DFT results

compound  symmetry  case  theory  remark  phonon-induced electrical resistivity parallel to the basal plane at 300 K [micro-ohm cm]  phonon contribution to the c-axis resistivity at 300 K [micro-ohm cm]  electron-phonon coupling constant λ  conduction-electron mean free path at 300 K [nm]
Ti-Pt-Al compound TiPtAl2  P4/mmm, #123  -  r2SCAN meta-GGA  -  24.08  18.72  0.307  13.95
SrPt3Al2  P6/mmm  on the lattice of LaPt3Al2  DFT (PBEsol)  -  27.50  4.419  0.268  15.24
Ta3C2P  P6_3/mmc, #194  -  DFT (PBEsol)  -  64.00  29.37  0.721  3.415
copper nickel antimonide (CuNiSb2)  P-3m1, #164  -  r2SCAN meta-GGA  -  7.899  13.47  0.307  13.53
NbNi6Al  P-6m2  -  DFT (PBEsol)  doubtful  55.08  29.47  0.151  12.64
CaScTaCu2  I-4m2  -  r2SCAN meta-GGA  -  146.7  209.7  0.756  1.714
zirconium titanium silicide (ZrTiSi)  P-62m, #189  -  r2SCAN meta-GGA  -  74.05  17.92  0.214  6.905
YScCSe  P-3m1, #164  -  DFT (PBEsol)  doubtful  73.65  176.2  0.215  9.698
Zr-Cu-Zn compound Zr2CuZn6  P6/mmm, #191  -  r2SCAN meta-GGA  -  59.51  20.52  0.638  4.086
SrCu2GeSi  I4mm, #107  in the unit cell of SrAg2GeSi  r2SCAN meta-GGA  -  25.91  15.87  0.517  6.824
NiAs-type NbS  -  -  DFT (PBEsol)  -  34.74  33.29  1.092  2.472
Sr-Pt-Sn compound Sr2Pt3Sn  R-3m, #166  in the unit cell of Sr2Rh3Sn  DFT (PBEsol)  -  26.43  10.84  0.377  7.683